Computed values

## Ti2Pt2GeSi (P-4m2)
r²SCAN results
remark: doubtful
low-frequency dielectric constant: 22